Within BEEF-vdW on rescaled rev-vdW-DF2 geometries, a subsurface O interstitial at the Ru(10-15) stepped surface (weakest-bound of 5 O_ads per cell (4.9 nm⁻²) taken to its lowest-energy site with depth between 2.15 and 4.3 Å, the rest remaining O_ads) (remark: the same calculation in rev-vdW-DF2 missed its lab check on pure metals) is found to have an energy relative to O on the surface of 3.70 eV.